Relaxed structures from a DFT study of Zn on Ga's site next to interstitial Ga in Ga2O3 (C2/m)

They can include metastable forms and reference structures, such as a clean host or a free molecule. Learned potentials proposed many of the starting structures, and made any amorphous part.

A periodic cell (Ga68O102Zn, charge +2), relaxed in HSE06:
171
Lattice="-3.3664 -4.563 -11.2802 -1.3865 -12.168 5.6401 -10.8923 6.084 -5.6401" pbc="T T T"
Ga -13.578 -1.525 -15.251
Ga -13.55 1.512 -15.26
O -13.102 -4.556 -13.471
O -13.112 -1.525 -13.474
O -13.093 1.52 -13.485
Ga -10.182 -3.038 -12.947
Ga -10.183 0.007 -12.948
O -9.2 -4.559 -12.625
O -9.204 -1.519 -12.617
Ga -13.445 -6.095 -12.357
Ga -13.47 -3.042 -12.328
Ga -13.45 0.009 -12.344
O -11.532 -6.074 -11.671
O -5.382 -4.573 -11.653
O -11.54 -0.006 -11.66
O -11.53 -3.039 -11.649
O -7.372 -3.046 -10.991
O -13.584 -7.575 -10.926
O -7.458 -6.07 -10.921
O -13.595 -4.531 -10.891
O -13.598 -1.552 -10.889
Ga -11.674 -4.614 -10.361
Ga -11.678 -1.465 -10.353
Ga -5.504 -3.048 -10.257
Ga -11.739 -10.625 -10.227
Ga -11.706 -7.602 -10.227
Ga -5.57 -6.084 -10.236
Ga -11.713 1.53 -10.216
O -9.793 -7.578 -9.909
O -3.663 -6.082 -9.897
O -9.766 -4.523 -9.862
O -9.771 -1.552 -9.851
O -9.8 1.51 -9.898
Ga -8.668 -3.036 -9.781
Ga -8.814 -9.106 -9.621
Ga -8.78 -6.08 -9.605
Ga -8.791 0.009 -9.59
O -12.044 -12.161 -9.071
O -12.072 -9.101 -9.068
O -5.923 -7.602 -9.08
O -12.017 -6.036 -9.089
O -5.924 -4.545 -9.082
O -11.853 -3.039 -9.106
O -5.939 -1.555 -9.078
O -12.021 -0.04 -9.082
O -12.056 3.042 -9.07
Ga -10.493 -3.034 -7.856
O -8.568 -3.038 -7.894
O -8.365 -12.151 -7.828
O -8.352 -9.131 -7.848
O -8.311 -6.102 -7.835
Zn -13.171 -3.054 -7.806
O -8.313 0.031 -7.822
Ga -5.428 -13.683 -7.295
Ga -5.474 -10.648 -7.31
Ga -11.594 -9.111 -7.297
Ga -5.474 -7.607 -7.305
Ga -11.593 -6.061 -7.301
Ga -5.423 -4.566 -7.315
Ga -5.42 -1.529 -7.318
Ga -11.6 -0.017 -7.293
Ga -11.596 3.039 -7.294
O -4.46 -12.15 -6.999
O -10.607 -10.634 -7.007
O -4.483 -9.127 -7.014
O -10.607 -7.586 -7.014
O -4.465 -6.095 -7.005
O -10.535 -4.598 -6.956
O -4.438 -3.046 -7.015
O -10.615 1.51 -7.007
O -10.603 4.559 -7.015
O -10.534 -1.476 -6.949
Ga -8.655 -13.678 -6.709
Ga -8.7 -10.638 -6.669
Ga -8.692 -7.628 -6.691
Ga -2.527 -3.04 -6.693
Ga -8.706 1.555 -6.674
Ga -8.624 -4.663 -6.589
Ga -8.622 -1.415 -6.582
O -6.778 -13.682 -6.005
O -6.811 -10.655 -6.005
O -12.935 -9.122 -5.996
O -6.806 -7.608 -5.997
O -12.956 -6.042 -6.025
O -6.778 -4.548 -6.022
O -6.775 -1.535 -6.021
O -6.816 1.517 -5.984
O -8.86 -12.187 -5.267
O -8.869 -9.13 -5.278
O -2.696 -4.585 -5.274
O -8.823 -3.04 -5.292
O -2.705 -1.518 -5.285
O -8.865 3.044 -5.267
O -8.838 -6.104 -5.247
O -8.84 0.02 -5.231
Ga -6.978 -12.189 -4.601
Ga -6.989 -9.14 -4.603
Ga -13.102 -7.601 -4.588
Ga -6.959 -6.104 -4.569
Ga -6.938 -3.047 -4.584
Ga -6.959 0.016 -4.564
Ga -6.978 3.056 -4.597
O -5.014 -15.209 -4.263
O -5.066 -12.2 -4.265
O -5.081 -9.136 -4.291
O -11.192 -7.603 -4.276
O -5.055 -6.074 -4.275
O -11.181 -4.563 -4.272
O -5.032 -3.053 -4.277
O -11.185 -1.522 -4.264
O -5.066 -0.029 -4.257
O -11.197 1.517 -4.269
Ga -4.025 -13.691 -3.985
Ga -4.123 -10.67 -4.03
Ga -10.211 -9.125 -3.974
Ga -4.12 -7.605 -4.021
Ga -10.209 -6.085 -3.967
Ga -4.042 -4.567 -3.983
Ga -10.193 -3.042 -4.011
Ga -4.046 -1.535 -3.992
Ga -10.217 0.001 -3.959
O -7.32 -10.667 -3.451
O -7.312 -7.619 -3.439
O -7.289 -4.567 -3.44
O -7.289 -1.523 -3.44
O -7.281 1.537 -3.425
O -3.582 -13.674 -2.208
O -3.625 -10.594 -2.231
O -9.737 -9.115 -2.202
O -3.631 -7.673 -2.22
O -9.726 -6.085 -2.203
O -3.591 -4.585 -2.208
O -9.734 -3.039 -2.227
O -3.586 -1.539 -2.217
O -3.592 1.517 -2.206
Ga -6.91 -10.681 -1.675
Ga -6.905 -7.585 -1.665
Ga -6.836 -4.562 -1.66
Ga -6.802 -1.524 -1.677
O -5.848 -12.159 -1.393
O -5.955 -9.135 -1.376
O -5.855 -6.099 -1.393
O -11.973 -4.559 -1.365
O -5.836 -3.049 -1.376
Ga -10.062 -4.554 -1.063
Ga -3.893 -0.026 -1.077
Ga -3.94 -12.178 -1.043
Ga -10.088 -7.594 -1.041
Ga -3.952 -6.074 -1.035
Ga -3.926 -3.054 -1.049
Ga -4.238 -9.121 -0.695
O -2.071 -6.124 -0.38
O -8.182 -4.547 -0.366
O -2.049 -3.052 -0.361
O -2.227 -9.124 -0.264
O -8.208 -7.595 -0.349
O -4.192 -10.697 0.393
O -4.201 -7.551 0.402
O -10.237 -6.075 0.362
O -4.105 -4.565 0.36
Ga -2.198 -10.627 1.049
Ga -2.202 -7.621 1.05
Ga -2.217 -4.564 1.052
O -6.44 -9.118 1.369
O -6.471 -6.041 1.377
Ga -5.514 -10.668 1.706
Ga -5.527 -7.561 1.716
O -2.538 -12.157 2.192
O -2.565 -9.123 2.232
O -2.55 -6.093 2.191
Ga -2.064 -12.164 3.965

A periodic cell (Ga68O102Zn, charge +2), relaxed in DD-r2SCAN (26.5% exact exchange):
171
Lattice="-3.3153 -4.5262 -11.2031 -1.3831 -12.0698 5.6015 -10.7797 6.0349 -5.6015" pbc="T T T"
Ga -13.391 1.498 -15.153
Ga -13.421 -1.513 -15.144
O -12.948 -4.519 -13.377
O -12.959 -1.512 -13.379
O -12.938 1.506 -13.391
Ga -10.069 -3.014 -12.858
Ga -10.07 0.006 -12.858
O -9.089 -4.523 -12.54
O -9.094 -1.507 -12.532
Ga -13.295 -6.046 -12.27
Ga -13.301 0.007 -12.255
Ga -13.32 -3.018 -12.241
O -11.4 -6.026 -11.586
O -5.308 -4.539 -11.569
O -11.4 -3.015 -11.568
O -11.408 -0.007 -11.574
O -13.44 -7.513 -10.853
O -7.283 -3.023 -10.923
O -7.372 -6.021 -10.848
O -13.452 -4.496 -10.817
O -13.454 -1.54 -10.815
Ga -11.546 -4.576 -10.288
Ga -11.55 -1.456 -10.281
Ga -11.613 -10.54 -10.156
Ga -11.58 -7.54 -10.156
Ga -5.503 -6.036 -10.166
Ga -5.435 -3.025 -10.189
Ga -11.587 1.515 -10.145
O -9.687 -7.516 -9.837
O -3.615 -6.033 -9.824
O -9.655 -4.481 -9.786
O -9.66 -1.547 -9.774
O -9.693 1.495 -9.826
Ga -8.55 -3.012 -9.706
Ga -8.71 -9.032 -9.553
Ga -8.676 -6.03 -9.537
Ga -8.687 0.007 -9.521
O -11.73 -3.015 -9.051
O -11.924 -12.063 -9.007
O -11.951 -9.028 -9.005
O -5.861 -7.541 -9.016
O -11.894 -5.985 -9.024
O -5.865 -4.508 -9.018
O -5.881 -1.546 -9.015
O -11.899 -0.043 -9.017
O -11.936 3.015 -9.006
O -8.264 -12.053 -7.775
O -8.253 -9.057 -7.793
O -8.216 -6.05 -7.779
Ga -10.373 -3.01 -7.82
O -8.46 -3.014 -7.835
O -8.217 0.027 -7.765
Zn -13.022 -3.031 -7.747
Ga -5.416 -10.562 -7.26
Ga -5.416 -7.546 -7.254
Ga -5.366 -4.53 -7.264
Ga -5.363 -1.519 -7.267
Ga -5.368 -13.572 -7.245
Ga -11.477 -9.038 -7.246
Ga -11.477 -6.012 -7.247
Ga -11.484 -0.018 -7.24
Ga -11.48 3.013 -7.243
O -4.404 -12.052 -6.952
O -10.494 -10.548 -6.96
O -4.427 -9.054 -6.966
O -10.494 -7.525 -6.967
O -4.41 -6.047 -6.958
O -4.383 -3.023 -6.969
O -10.502 1.496 -6.96
O -10.489 4.52 -6.968
O -10.426 -4.557 -6.914
O -10.426 -1.468 -6.907
Ga -8.56 -13.569 -6.664
Ga -8.606 -10.553 -6.622
Ga -8.599 -7.565 -6.642
Ga -2.491 -3.017 -6.645
Ga -8.613 1.54 -6.625
Ga -8.533 -4.623 -6.541
Ga -8.532 -1.407 -6.533
O -6.7 -13.571 -5.96
O -6.735 -10.57 -5.959
O -6.73 -7.547 -5.951
O -12.823 -5.996 -5.978
O -6.702 -4.512 -5.974
O -6.699 -1.523 -5.974
O -12.801 -9.05 -5.95
O -6.741 1.503 -5.937
O -8.734 -3.016 -5.256
O -2.675 -1.508 -5.252
O -8.772 -12.091 -5.234
O -8.78 -9.057 -5.244
O -8.75 -6.054 -5.214
O -2.665 -4.55 -5.24
O -8.753 0.019 -5.198
O -8.777 3.019 -5.232
Ga -6.907 -12.093 -4.569
Ga -6.919 -9.067 -4.571
Ga -12.973 -7.541 -4.557
Ga -6.867 -3.022 -4.551
Ga -6.906 3.031 -4.564
Ga -6.888 -6.055 -4.538
Ga -6.888 0.016 -4.532
O -5.029 -9.063 -4.257
O -4.962 -15.088 -4.229
O -5.015 -12.104 -4.23
O -11.082 -7.543 -4.242
O -5.004 -6.024 -4.241
O -11.072 -4.528 -4.238
O -4.98 -3.028 -4.243
O -11.076 -1.51 -4.231
O -5.013 -0.029 -4.224
O -11.088 1.505 -4.235
Ga -3.976 -13.582 -3.955
Ga -4.076 -10.586 -4.001
Ga -4.073 -7.544 -3.992
Ga -3.993 -4.53 -3.953
Ga -10.089 -3.019 -3.982
Ga -3.997 -1.523 -3.962
Ga -10.103 -9.053 -3.944
Ga -10.102 -6.038 -3.937
Ga -10.11 0 -3.929
O -7.257 -10.582 -3.427
O -7.247 -7.558 -3.416
O -7.224 -4.53 -3.415
O -7.223 -1.511 -3.415
O -7.215 1.524 -3.401
O -3.538 -13.564 -2.191
O -3.586 -10.508 -2.213
O -9.634 -9.044 -2.184
O -3.591 -7.614 -2.202
O -9.623 -6.037 -2.186
O -3.546 -4.55 -2.191
O -9.632 -3.015 -2.211
O -3.541 -1.528 -2.201
O -3.545 1.503 -2.192
Ga -6.851 -10.596 -1.664
Ga -6.845 -7.525 -1.654
Ga -6.741 -1.512 -1.665
Ga -6.776 -4.526 -1.648
O -5.792 -12.061 -1.386
O -5.901 -9.062 -1.368
O -5.799 -6.051 -1.385
O -11.856 -4.523 -1.358
O -5.777 -3.026 -1.368
Ga -9.964 -4.519 -1.053
Ga -3.853 -0.026 -1.07
Ga -3.903 -12.08 -1.034
Ga -9.991 -7.535 -1.031
Ga -3.915 -6.027 -1.026
Ga -3.887 -3.03 -1.04
Ga -4.193 -9.049 -0.702
O -2.051 -6.074 -0.372
O -8.103 -4.511 -0.358
O -2.028 -3.028 -0.353
O -2.2 -9.051 -0.261
O -8.128 -7.535 -0.34
O -4.154 -10.611 0.386
O -4.163 -7.492 0.395
O -10.145 -6.026 0.358
O -4.071 -4.528 0.355
Ga -2.183 -10.543 1.042
Ga -2.188 -7.561 1.043
Ga -2.202 -4.529 1.045
O -6.384 -9.044 1.365
O -6.414 -5.992 1.372
Ga -5.459 -10.582 1.693
Ga -5.471 -7.501 1.704
O -2.528 -12.061 2.179
O -2.555 -9.051 2.218
O -2.54 -6.044 2.178
Ga -2.056 -12.067 3.938

A periodic cell (Ga68O102Zn, charge +2), relaxed in r2SCAN:
171
Lattice="-3.3555 -4.5596 -11.2827 -1.3864 -12.1589 5.6413 -10.8701 6.0794 -5.6413" pbc="T T T"
Ga -13.544 -1.524 -15.251
Ga -13.514 1.51 -15.259
O -13.056 -4.553 -13.474
O -13.067 -1.523 -13.476
O -13.047 1.518 -13.486
Ga -10.162 -3.036 -12.953
Ga -10.164 0.007 -12.953
O -9.175 -4.556 -12.63
O -9.18 -1.518 -12.623
Ga -13.414 -6.09 -12.359
Ga -13.439 -3.04 -12.332
Ga -13.42 0.007 -12.345
O -11.503 -6.074 -11.668
O -11.503 -3.037 -11.651
O -11.511 -0.004 -11.656
O -5.364 -4.572 -11.649
O -7.356 -3.045 -11.002
O -13.559 -7.57 -10.932
O -7.444 -6.066 -10.928
O -13.569 -4.53 -10.9
O -13.572 -1.55 -10.898
Ga -11.649 -4.611 -10.363
Ga -11.653 -1.465 -10.356
Ga -5.491 -3.046 -10.259
Ga -11.715 -10.618 -10.228
Ga -11.682 -7.596 -10.228
Ga -5.559 -6.08 -10.237
Ga -11.688 1.527 -10.217
O -9.774 -7.573 -9.905
O -3.656 -6.077 -9.892
O -9.746 -4.517 -9.855
O -9.78 1.507 -9.894
Ga -8.635 -3.035 -9.775
O -9.75 -1.555 -9.844
Ga -8.789 -9.099 -9.618
Ga -8.755 -6.075 -9.602
Ga -8.765 0.008 -9.588
O -12.037 -12.152 -9.072
O -12.064 -9.095 -9.069
O -5.927 -7.597 -9.081
O -12.008 -6.031 -9.09
O -5.931 -4.54 -9.082
O -11.84 -3.038 -9.118
O -5.946 -1.556 -9.079
O -12.012 -0.043 -9.084
O -12.049 3.038 -9.071
Ga -10.472 -3.033 -7.87
O -8.537 -3.036 -7.888
O -8.327 -12.142 -7.83
O -8.317 -9.124 -7.847
O -8.279 -6.096 -7.834
Zn -13.129 -3.054 -7.794
O -8.28 0.028 -7.821
Ga -5.419 -13.673 -7.298
Ga -5.467 -10.64 -7.313
Ga -11.575 -9.104 -7.3
Ga -5.467 -7.602 -7.308
Ga -11.576 -6.056 -7.303
Ga -5.417 -4.563 -7.319
Ga -5.414 -1.53 -7.321
Ga -11.583 -0.019 -7.296
Ga -11.578 3.035 -7.297
O -4.448 -12.141 -7.002
O -10.583 -10.626 -7.012
O -4.47 -9.121 -7.019
O -10.585 -7.58 -7.019
O -4.454 -6.092 -7.01
O -10.519 -4.591 -6.955
O -4.427 -3.045 -7.02
O -10.593 1.507 -7.012
O -10.579 4.553 -7.02
O -10.518 -1.479 -6.949
Ga -8.635 -13.668 -6.713
Ga -8.681 -10.631 -6.67
Ga -8.674 -7.621 -6.69
Ga -2.52 -3.04 -6.693
Ga -8.689 1.551 -6.674
Ga -8.607 -4.657 -6.589
Ga -8.606 -1.418 -6.582
O -6.76 -13.672 -6
O -6.793 -10.648 -5.999
O -12.906 -9.117 -5.99
O -6.788 -7.603 -5.991
O -12.928 -6.041 -6.017
O -6.761 -4.546 -6.014
O -6.758 -1.534 -6.014
O -6.799 1.515 -5.977
O -8.846 -12.179 -5.275
O -8.855 -9.124 -5.283
O -8.825 -6.101 -5.252
O -2.693 -4.582 -5.28
O -8.808 -3.038 -5.293
O -2.703 -1.519 -5.291
O -8.851 3.042 -5.273
O -8.827 0.021 -5.237
Ga -6.966 -12.181 -4.601
Ga -6.976 -9.133 -4.602
Ga -13.078 -7.597 -4.589
Ga -6.946 -6.099 -4.569
Ga -6.926 -3.045 -4.582
Ga -6.947 0.015 -4.564
Ga -6.965 3.053 -4.596
O -5.006 -15.198 -4.256
O -5.058 -12.192 -4.257
O -5.072 -9.13 -4.285
O -11.172 -7.599 -4.27
O -5.046 -6.07 -4.269
O -11.163 -4.562 -4.263
O -5.024 -3.051 -4.272
O -11.168 -1.522 -4.256
O -5.057 -0.03 -4.252
O -11.178 1.516 -4.264
Ga -4.011 -13.682 -3.981
Ga -4.11 -10.663 -4.027
Ga -10.186 -9.119 -3.97
Ga -4.106 -7.6 -4.019
Ga -10.184 -6.082 -3.962
Ga -4.029 -4.564 -3.979
Ga -10.171 -3.041 -4.007
Ga -4.033 -1.535 -3.988
Ga -10.194 0 -3.956
O -7.325 -10.66 -3.452
O -7.316 -7.613 -3.44
O -7.292 -4.564 -3.439
O -7.292 -1.522 -3.439
O -7.284 1.536 -3.426
O -3.558 -13.665 -2.206
O -3.61 -10.587 -2.227
O -9.702 -9.111 -2.199
O -3.615 -7.668 -2.216
O -9.69 -6.082 -2.201
O -3.566 -4.583 -2.207
O -9.7 -3.038 -2.225
O -3.562 -1.539 -2.217
O -3.565 1.515 -2.207
Ga -6.906 -10.676 -1.678
Ga -6.9 -7.579 -1.668
Ga -6.829 -4.56 -1.662
Ga -6.794 -1.523 -1.679
O -5.837 -12.15 -1.397
O -5.948 -9.129 -1.384
O -5.844 -6.095 -1.396
O -11.95 -4.557 -1.368
O -5.823 -3.048 -1.38
Ga -10.043 -4.552 -1.062
Ga -3.885 -0.026 -1.078
Ga -3.934 -12.17 -1.041
Ga -10.069 -7.59 -1.039
Ga -3.945 -6.07 -1.034
Ga -3.918 -3.052 -1.048
Ga -4.23 -9.116 -0.707
O -2.066 -6.118 -0.372
O -8.165 -4.545 -0.358
O -2.043 -3.05 -0.354
O -2.21 -9.118 -0.259
O -8.19 -7.59 -0.341
O -4.186 -10.691 0.388
O -4.194 -7.546 0.397
O -10.224 -6.071 0.358
O -4.102 -4.562 0.355
Ga -2.199 -10.621 1.052
Ga -2.203 -7.616 1.053
Ga -2.216 -4.562 1.053
O -6.431 -9.111 1.376
O -6.461 -6.037 1.384
Ga -5.499 -10.661 1.708
Ga -5.511 -7.556 1.719
O -2.553 -12.15 2.195
O -2.581 -9.118 2.234
O -2.566 -6.088 2.194
Ga -2.067 -12.156 3.964
